Relaxed structures from a DFT study of these cases:
- an O vacancy with added 2 H near the interface of amorphous HfO2 on amorphous SiO2 (model 2)
- an O vacancy near the interface of amorphous HfO2 on amorphous SiO2 (model 2)

They can include metastable forms and reference structures, such as a clean host or a free molecule. Learned potentials proposed many of the starting structures, and made any amorphous part.

A periodic cell (H2Hf40O149Si35, charge +2), relaxed in HSE06:
226
Lattice="11 0 0 0 11 0 0 0 24.807" pbc="T T T"
O 3.134 1.68 0.022
Hf 7.719 1.776 0.289
O 4.941 9.405 0.441
O 2.415 9.896 0.445
O 7.245 8.095 0.477
Hf 1.415 0.743 0.666
O 0.756 7.645 0.726
O 8.723 3.338 1.041
Hf 6.674 4.539 1.078
O 5.347 6.181 1.188
Hf 8.681 9.293 1.21
O 4.58 3.845 1.46
Hf 10.54 4.2 1.474
Hf 4.532 1.867 1.615
O 0.296 2.219 1.649
Hf 3.393 5.543 1.644
O 8.229 0.199 1.69
Hf 5.399 8.068 1.822
O 6.547 2.212 2.009
O 3.38 7.764 1.984
Hf 1.558 8.704 2.144
O 1.564 4.5 2.177
O 0.66 10.669 2.233
O 9.877 8.537 2.503
O 2.745 1.265 2.595
O 7.413 5.231 2.703
O 5.097 0.329 2.914
O 6.763 9.242 2.888
O 10.273 5.509 2.995
Hf 7.062 0.38 3.321
Hf 0.665 1.389 3.525
O 1.144 7.295 3.648
O 3.245 5.682 3.69
Hf 1.247 5.194 4.017
O 5.43 7.165 3.959
Hf 10.088 7.318 4.015
O 2.282 9.665 4.161
Hf 3.607 0.217 4.299
O 10.97 3.189 4.371
Hf 7.159 5.538 4.569
O 7.547 1.778 4.701
O 10.188 0.761 4.785
O 8.224 7.303 4.831
O 7.869 10.156 4.92
O 5.479 4.433 5.026
Hf 6.453 8.621 5.004
O 1.977 1.341 5.056
O 4.447 1.905 5.093
O 10.689 8.888 5.297
O 4.932 9.995 5.28
Hf 4.238 6.011 5.417
O 8.061 4.062 5.46
O 10.935 5.976 5.502
Hf 9.411 2.584 5.625
O 2.397 4.54 5.662
Hf 1.646 8.941 5.91
Hf 6.168 2.686 5.955
Hf 9.443 10.375 6.112
Hf 2.9 2.744 6.228
O 6.265 6.648 6.202
O 3.028 7.477 6.24
O 2.776 10.375 6.888
O 6.339 8.939 7.046
O 6.026 0.921 7.064
O 8.897 1.087 7.128
O 9.984 3.791 7.247
O 4.532 3.157 7.282
Hf 0.05 5.57 7.379
O 8.898 8.924 7.546
O 0.29 10.111 7.496
Hf 4.851 10.253 7.503
O 4.377 5.698 7.69
O 1.823 2.176 7.805
O 7.148 3.256 7.79
Hf 7.457 7.366 7.755
O 0.967 7.513 7.761
O 9.374 6.449 8.099
O 1.793 5.021 8.271
Hf 2.961 6.858 8.35
Hf 1.715 0.198 8.623
Hf 7.264 1.237 8.713
Hf 10.484 8.591 8.702
Hf 5.309 4.155 8.841
O 3.92 8.626 8.802
Hf 8.724 4.21 8.868
O 7.068 5.509 8.971
O 3.612 0.539 9.065
O 6.043 10.609 9.123
Hf 1.473 3.398 9.488
O 7.066 8.077 9.514
O 10.664 4.601 9.561
O 5.855 2.364 9.736
O 0.486 1.542 9.777
O 8.812 2.439 9.775
O 3.471 3.475 10.006
O 1.67 9.598 10.051
O 10.217 9.982 10.184
O 8.014 0.108 10.36
O 2.848 6.77 10.436
O 10.775 7.452 10.427
O 5.094 5.369 10.496
Hf 9.826 0.874 10.805
Hf 4.403 1.359 10.791
Hf 3.454 8.739 10.827
Hf 6.529 9.629 10.793
Hf 6.684 6.547 10.943
O 8.7 5.288 11.104
O 4.587 10.351 11.231
O 1.435 4.499 11.282
Hf 10.797 5.679 11.341
O 5.283 7.979 11.308
Hf 3.441 4.995 11.637
O 2.67 1.632 11.784
H 8.294 4.707 11.779
O 7.901 8.069 11.796
Hf 0.285 9.076 11.766
O 5.953 1.254 12.132
H 9.867 3.238 12.103
O 0.355 0.361 12.219
O 2.171 9.094 12.647
O 8.62 1.287 12.728
O 4.755 3.92 12.76
O 6.5 5.886 12.805
O 0.426 7.131 12.77
Si 1.612 1.185 12.906
O 7.522 3.603 12.945
O 7.192 10.101 12.894
O 9.77 9.384 13.005
Si 7.065 0.72 13.083
Si 8.28 8.838 13.147
Si 8.897 2.842 13.18
O 2.723 5.918 13.295
Si 6.13 4.455 13.403
O 1.058 2.483 13.701
O 0.239 4.954 13.708
Si 1.285 6.258 13.882
O 2.323 0.268 14.031
Si 2.33 9.675 14.195
O 7.946 8.1 14.51
O 6.893 1.098 14.618
O 9.671 3.054 14.559
Si 0.232 3.545 14.563
O 3.704 9.067 14.722
O 6.16 4.386 15.004
O 1.094 9.298 15.18
O 1.279 6.789 15.4
O 8.349 5.763 15.681
O 5.938 9.926 15.762
Si 6.087 0.513 15.894
Si 8.484 7.383 15.86
O 4.602 1.151 15.998
O 0.78 3.892 16.011
O 9.994 7.862 16.035
Si 4.623 9.021 16.04
Si 0.578 8.077 16.136
Si 7.165 4.768 16.212
O 5.102 7.518 16.304
O 7.726 3.416 16.875
O 2.641 2.486 17.041
O 7.575 7.795 17.131
O 6.928 0.935 17.195
O 3.8 9.554 17.31
Si 4.083 1.88 17.364
Si 1.376 3.388 17.435
O 6.336 5.509 17.374
Si 6.141 7.091 17.475
O 0.91 8.286 17.697
Si 6.837 2.438 17.809
O 5.273 2.898 17.782
O 0.148 2.638 18.189
O 1.919 4.542 18.439
O 3.934 0.835 18.58
Si 3.596 10.277 18.744
O 5.557 7.486 18.888
Si 0.825 9.094 19.124
O 2.082 10.082 19.191
O 10.541 10.076 19.234
O 7.405 2.389 19.285
O 9.595 4.354 19.546
Si 10.582 3.057 19.659
O 4.553 9.671 19.877
Si 2.059 4.431 20.068
O 8.163 10.944 20.148
Si 5.21 8.259 20.247
Si 8.156 1.527 20.409
O 9.737 1.906 20.382
O 0.817 8.13 20.42
Si 9.475 10.037 20.449
O 3.504 3.878 20.521
O 7.848 6.242 20.504
O 9.043 8.501 20.498
O 0.889 3.408 20.552
Si 9.062 5.214 20.815
O 1.839 5.849 20.752
O 4.264 7.323 21.146
O 6.545 8.531 21.082
Si 7.901 7.691 21.243
O 10.289 6.104 21.307
Si 0.715 6.823 21.366
O 5.942 4.125 21.617
O 7.393 1.924 21.773
Si 4.361 3.966 21.887
O 10.076 10.436 21.892
O 8.546 4.239 21.998
Si 7.198 3.43 22.354
O 4.194 2.497 22.614
O 3.917 5.296 22.723
Si 4.302 6.894 22.706
O 8.219 7.563 22.83
O 0.96 7.071 22.936
O 3.876 10.763 23.207
O 5.775 6.979 23.338
Si 10.023 10.854 23.44
O 3.477 8.089 23.472
Si 4.233 1.279 23.654
O 0.415 0.557 23.846
O 8.835 0.889 23.793
O 6.903 3.289 23.948
Si 7.233 7.051 23.997
Si 3.679 9.493 24.262
Si 0.994 6.466 24.448
O 9.74 9.602 24.447
O 7.677 5.673 24.635
O 5.532 1.234 24.665
O 10.911 5.272 24.714
O 2.45 5.847 24.786

A periodic cell (H2Hf40O149Si35, charge +1, net moment 1 μB), relaxed in HSE06:
226
Lattice="11 0 0 0 11 0 0 0 24.807" pbc="T T T"
O 3.122 1.677 0.028
Hf 7.714 1.778 0.313
O 4.937 9.393 0.447
O 7.232 8.067 0.485
O 2.412 9.895 0.451
Hf 1.404 0.737 0.683
O 0.741 7.662 0.721
O 8.712 3.342 1.055
Hf 6.649 4.527 1.101
O 5.324 6.174 1.183
Hf 8.625 9.285 1.27
O 4.552 3.844 1.464
Hf 10.53 4.203 1.489
Hf 4.517 1.866 1.631
Hf 3.37 5.545 1.649
O 8.222 0.221 1.717
O 0.284 2.216 1.656
Hf 5.391 8.052 1.835
O 6.527 2.247 2.014
O 3.368 7.759 1.98
O 1.549 4.499 2.178
Hf 1.546 8.701 2.156
O 0.65 10.664 2.241
O 9.867 8.529 2.513
O 2.738 1.254 2.599
O 7.382 5.253 2.709
O 5.097 0.331 2.925
O 6.795 9.24 2.862
O 10.251 5.5 3.009
Hf 7.058 0.384 3.351
Hf 0.649 1.386 3.542
O 1.132 7.275 3.615
O 3.237 5.675 3.693
O 5.411 7.199 3.942
Hf 1.237 5.188 4.028
Hf 10.09 7.319 4.035
O 2.271 9.662 4.172
Hf 3.598 0.213 4.318
O 10.968 3.189 4.374
Hf 7.157 5.545 4.585
O 7.538 1.788 4.71
O 10.185 0.76 4.804
O 8.223 7.308 4.838
O 7.876 10.158 4.922
O 5.477 4.452 5.039
Hf 6.453 8.626 5.013
O 1.967 1.345 5.055
O 4.435 1.913 5.088
O 10.696 8.897 5.289
O 4.944 10.001 5.273
Hf 4.226 6.032 5.427
O 8.076 4.074 5.452
O 10.944 5.987 5.511
Hf 9.412 2.587 5.651
O 2.385 4.545 5.667
Hf 1.637 8.976 5.949
Hf 6.154 2.69 5.966
Hf 9.446 10.365 6.145
Hf 2.883 2.749 6.235
O 6.242 6.693 6.179
O 3.005 7.497 6.23
O 2.796 10.424 6.864
O 6.366 8.971 7.046
O 6.022 0.933 7.067
O 8.891 1.084 7.13
O 10.002 3.786 7.247
O 4.517 3.158 7.275
Hf 0.044 5.568 7.396
O 0.306 10.134 7.484
Hf 4.856 10.267 7.52
O 4.34 5.704 7.649
O 8.95 8.905 7.577
O 1.808 2.193 7.807
O 7.135 3.275 7.776
Hf 7.46 7.383 7.768
O 0.954 7.522 7.779
O 9.333 6.38 8.086
O 1.783 5.031 8.286
Hf 2.94 6.866 8.353
Hf 1.701 0.227 8.628
Hf 7.266 1.265 8.731
Hf 5.286 4.173 8.825
O 3.915 8.642 8.772
Hf 10.519 8.618 8.794
Hf 8.698 4.271 8.862
O 6.988 5.559 8.87
O 3.597 0.545 9.081
O 6.033 10.633 9.14
Hf 1.451 3.413 9.521
O 7.087 8.125 9.52
O 10.654 4.579 9.599
O 5.846 2.393 9.729
O 8.795 2.466 9.741
O 0.497 1.543 9.782
O 3.471 3.493 9.991
O 1.621 9.55 9.991
O 10.205 10.014 10.231
O 8.008 0.145 10.372
O 2.851 6.791 10.419
O 5.082 5.401 10.466
O 10.662 7.46 10.492
Hf 9.816 0.942 10.843
Hf 4.399 1.394 10.802
Hf 3.435 8.767 10.805
Hf 6.519 9.675 10.83
O 8.576 5.347 10.887
Hf 6.666 6.583 10.908
O 4.559 10.38 11.244
O 1.454 4.49 11.315
O 5.259 8.019 11.28
Hf 10.739 5.595 11.454
H 8.27 4.756 11.607
Hf 3.445 5.023 11.628
O 2.658 1.659 11.779
O 7.843 8.114 11.827
Hf 0.246 9.059 11.795
H 10.099 2.906 11.865
O 5.959 1.263 12.12
O 0.379 0.339 12.241
O 2.169 9.085 12.624
O 8.63 1.379 12.708
O 4.778 3.915 12.706
O 7.54 3.62 12.755
O 6.485 5.914 12.771
O 0.451 7.114 12.798
Si 1.626 1.176 12.913
O 7.223 10.17 12.92
Si 9.019 3.007 12.967
Si 7.107 0.804 13.078
O 9.764 9.36 13.06
Si 8.256 8.868 13.174
Si 6.179 4.444 13.307
O 2.82 6.004 13.283
O 1.116 2.441 13.78
O 0.423 4.941 13.769
Si 1.375 6.285 13.888
O 2.394 0.255 14.002
Si 2.349 9.668 14.166
O 9.7 3.123 14.424
O 7.919 8.118 14.537
O 6.878 1.152 14.615
Si 0.268 3.535 14.576
O 3.713 9.039 14.7
O 6.258 4.32 14.911
O 1.108 9.32 15.162
O 1.355 6.823 15.413
O 8.385 5.757 15.661
O 5.933 9.946 15.742
Si 6.088 0.535 15.873
Si 8.504 7.375 15.851
O 4.602 1.166 16.01
O 10.019 7.853 16.01
Si 4.63 9.026 16.016
O 0.715 3.827 16.078
Si 7.203 4.74 16.147
Si 0.601 8.093 16.117
O 5.12 7.532 16.294
O 7.751 3.41 16.87
O 2.659 2.493 17.084
O 7.601 7.758 17.142
O 6.934 0.929 17.184
O 6.323 5.48 17.277
O 3.789 9.555 17.281
Si 4.101 1.878 17.386
Si 6.154 7.059 17.446
Si 1.359 3.346 17.476
O 0.904 8.313 17.687
Si 6.865 2.431 17.802
O 5.297 2.887 17.81
O 0.176 2.556 18.263
O 1.877 4.518 18.479
O 3.95 0.816 18.59
Si 3.608 10.256 18.727
O 5.566 7.402 18.877
Si 0.831 9.089 19.127
O 2.101 10.061 19.205
O 7.455 2.368 19.272
O 10.555 10.076 19.271
O 9.619 4.308 19.571
Si 10.598 3.008 19.714
O 4.581 9.622 19.83
Si 2.05 4.409 20.102
Si 5.219 8.207 20.218
O 8.163 10.919 20.164
Si 8.156 1.503 20.422
O 9.741 1.874 20.45
O 0.818 8.103 20.408
O 3.505 3.866 20.536
O 7.861 6.206 20.5
O 9.051 8.474 20.5
Si 9.475 10.013 20.474
O 0.896 3.38 20.614
Si 9.072 5.179 20.825
O 1.839 5.828 20.786
O 4.26 7.304 21.139
O 6.551 8.487 21.055
Si 7.909 7.655 21.24
O 10.289 6.08 21.316
Si 0.71 6.812 21.375
O 5.941 4.123 21.625
O 7.36 1.907 21.764
Si 4.361 3.96 21.902
O 10.053 10.396 21.929
O 8.545 4.208 22.008
Si 7.189 3.409 22.363
O 4.197 2.492 22.63
O 3.917 5.291 22.734
Si 4.296 6.892 22.705
O 8.214 7.533 22.829
O 0.939 7.081 22.942
O 3.875 10.759 23.214
O 5.769 6.985 23.331
O 3.47 8.091 23.463
Si 9.988 10.838 23.473
Si 4.228 1.273 23.672
O 8.821 0.908 23.792
O 0.39 0.523 23.873
O 6.89 3.268 23.952
Si 7.224 7.032 24.002
Si 3.674 9.487 24.27
Si 0.974 6.475 24.456
O 9.663 9.608 24.486
O 7.647 5.644 24.629
O 5.521 1.223 24.687
O 10.889 5.284 24.726
O 2.428 5.851 24.786

A periodic cell (H2Hf40O149Si35), relaxed in HSE06:
226
Lattice="11 0 0 0 11 0 0 0 24.807" pbc="T T T"
Hf 7.725 1.777 0.297
O 4.951 9.384 0.432
O 2.425 9.896 0.434
O 7.242 8.038 0.478
Hf 1.407 0.735 0.668
O 0.741 7.68 0.695
O 8.727 3.334 1.029
Hf 6.631 4.506 1.095
O 5.315 6.164 1.159
Hf 8.606 9.282 1.277
O 4.522 3.846 1.432
Hf 10.532 4.212 1.469
Hf 4.517 1.87 1.602
O 0.291 2.219 1.628
Hf 3.356 5.55 1.629
O 8.213 0.231 1.709
Hf 5.396 8.035 1.826
O 6.518 2.306 1.962
O 3.368 7.759 1.953
Hf 1.547 8.703 2.148
O 1.542 4.504 2.151
O 0.654 10.665 2.222
O 9.868 8.532 2.499
O 2.744 1.253 2.57
O 7.37 5.258 2.683
O 6.807 9.236 2.833
O 5.113 0.355 2.905
O 10.24 5.498 2.988
Hf 7.064 0.371 3.36
Hf 0.648 1.395 3.523
O 1.129 7.265 3.574
O 3.233 5.675 3.667
O 5.404 7.208 3.908
Hf 1.237 5.179 4.014
Hf 10.093 7.318 4.027
O 2.275 9.653 4.152
Hf 3.6 0.21 4.294
O 10.987 3.201 4.35
Hf 7.15 5.545 4.563
O 7.522 1.794 4.688
O 10.169 0.776 4.751
O 8.218 7.308 4.799
O 7.867 10.153 4.909
O 1.963 1.331 5.031
O 5.476 4.444 5.013
Hf 6.439 8.619 5.01
O 4.428 1.896 5.087
O 4.948 10.006 5.239
O 10.699 8.904 5.265
O 8.072 4.078 5.418
Hf 4.223 6.017 5.411
O 10.958 5.994 5.487
Hf 9.411 2.606 5.635
O 2.401 4.529 5.633
Hf 1.639 8.976 5.947
Hf 6.148 2.685 5.969
O 6.232 6.7 6.138
Hf 9.454 10.384 6.12
Hf 2.875 2.734 6.232
O 3.011 7.497 6.194
O 2.79 10.409 6.86
O 6.323 8.956 7.044
O 6.034 0.917 7.056
O 8.906 1.107 7.083
O 9.984 3.82 7.199
O 4.51 3.154 7.26
Hf 0.039 5.572 7.387
O 8.899 8.965 7.529
O 0.295 10.127 7.476
Hf 4.843 10.272 7.538
O 4.344 5.703 7.618
O 0.965 7.549 7.743
O 1.795 2.176 7.789
O 7.125 3.27 7.76
Hf 7.443 7.391 7.766
O 9.372 6.503 8.045
O 1.796 5.04 8.234
Hf 2.944 6.869 8.319
Hf 1.688 0.203 8.657
Hf 7.273 1.262 8.724
Hf 10.459 8.585 8.732
Hf 5.294 4.181 8.813
O 6.972 5.567 8.777
O 3.93 8.633 8.762
Hf 8.689 4.287 8.9
O 3.603 0.542 9.041
O 6.024 10.636 9.161
Hf 1.458 3.427 9.501
O 10.675 4.595 9.488
O 7.157 8.111 9.534
O 5.843 2.386 9.702
O 8.81 2.442 9.693
O 0.513 1.552 9.785
O 3.465 3.515 9.959
O 1.693 9.569 10.027
O 10.246 9.993 10.188
O 8.055 0.115 10.315
O 2.893 6.753 10.366
O 10.723 7.435 10.431
O 5.151 5.36 10.487
O 8.633 5.38 10.694
Hf 9.823 0.939 10.839
Hf 4.421 1.346 10.771
Hf 3.488 8.704 10.816
Hf 6.542 9.648 10.845
Hf 6.802 6.492 10.929
O 4.555 10.343 11.24
O 1.401 4.526 11.26
O 5.323 7.986 11.264
Hf 10.578 5.586 11.357
Hf 3.436 5.016 11.593
Hf 0.281 9.021 11.746
O 2.696 1.652 11.758
H 10.061 3.032 11.797
O 7.889 8.096 11.85
O 6.001 1.202 12.04
O 0.421 0.319 12.205
O 8.697 1.448 12.625
O 2.175 8.983 12.626
O 4.724 3.944 12.74
H 9.342 4.762 12.815
O 6.556 5.862 12.784
O 0.354 7.038 12.771
Si 1.67 1.137 12.89
Si 8.997 3.198 12.94
O 7.389 3.42 12.923
O 7.315 10.214 12.875
Si 7.188 0.877 13.014
O 9.827 9.363 13.039
O 2.803 6.058 13.202
Si 8.312 8.898 13.166
Si 6.146 4.423 13.342
O 1.181 2.36 13.818
O 0.521 4.851 13.81
Si 1.351 6.249 13.83
O 2.465 0.185 13.935
Si 2.369 9.608 14.146
O 9.742 3.052 14.386
O 7.956 8.18 14.546
O 6.893 1.139 14.562
Si 0.297 3.453 14.58
O 3.721 8.973 14.706
O 6.152 4.407 14.965
O 1.128 9.32 15.163
O 1.36 6.817 15.356
O 8.357 5.778 15.638
O 5.941 9.931 15.703
Si 6.11 0.52 15.814
Si 8.515 7.39 15.838
O 4.625 1.153 15.986
O 10.038 7.834 16.013
Si 4.659 8.993 16.003
O 0.694 3.727 16.106
Si 7.182 4.76 16.145
Si 0.621 8.072 16.087
O 5.169 7.507 16.295
O 7.758 3.408 16.811
O 6.965 0.911 17.126
O 2.691 2.468 17.103
O 7.632 7.775 17.148
O 3.837 9.518 17.285
Si 4.139 1.854 17.37
O 6.384 5.482 17.351
Si 1.371 3.289 17.49
Si 6.197 7.062 17.463
Si 6.904 2.409 17.748
O 0.932 8.286 17.664
O 5.335 2.861 17.797
O 0.216 2.484 18.309
O 1.867 4.484 18.484
O 3.995 0.789 18.575
Si 3.635 10.236 18.717
O 5.589 7.426 18.88
Si 0.852 9.07 19.096
O 7.521 2.339 19.21
O 2.117 10.051 19.173
O 10.571 10.053 19.255
O 9.645 4.278 19.563
Si 10.622 2.977 19.737
O 4.581 9.618 19.855
Si 2.056 4.393 20.102
O 8.184 10.898 20.143
Si 5.234 8.206 20.23
Si 8.174 1.484 20.394
O 0.838 8.088 20.381
O 9.756 1.853 20.479
O 3.516 3.857 20.525
O 7.876 6.19 20.486
O 9.065 8.453 20.491
Si 9.493 9.991 20.46
O 0.908 3.371 20.645
Si 9.087 5.159 20.806
O 1.854 5.818 20.779
O 4.276 7.287 21.135
O 6.569 8.476 21.066
Si 7.924 7.635 21.237
O 10.303 6.065 21.293
Si 0.721 6.804 21.355
O 5.952 4.121 21.602
O 7.345 1.896 21.712
Si 4.375 3.949 21.888
O 10.062 10.37 21.919
O 8.557 4.186 21.986
Si 7.195 3.392 22.334
O 4.215 2.476 22.606
O 3.93 5.275 22.728
Si 4.307 6.878 22.702
O 8.231 7.501 22.823
O 0.936 7.091 22.92
O 3.885 10.743 23.194
O 5.781 6.975 23.32
O 3.48 8.08 23.454
Si 9.979 10.829 23.46
Si 4.236 1.258 23.651
O 8.819 0.913 23.753
O 0.385 0.505 23.863
O 6.894 3.244 23.919
Si 7.235 7.005 23.997
Si 3.686 9.478 24.261
Si 0.967 6.488 24.437
O 9.629 9.612 24.479
O 7.642 5.61 24.611
O 5.525 1.207 24.668
O 10.878 5.301 24.705
O 3.123 1.671 24.802
O 2.419 5.856 24.758
